Formula; Case; Method; Remark; E(segregated) − E(most stable site in bulk NiSi) [eV]
interstitial C solute at the asymmetric grain boundary in MnP-type NiSi with boundary planes (2 3̄ 5) and (1̄ 0 1̄) and misorientation angle 104°; site ranked 104 of 147 from the most stable by a learned potential, 0.79 solute atoms per nm²; RPBE; "not checked against measurements; may depend on the cell's size"; 0.04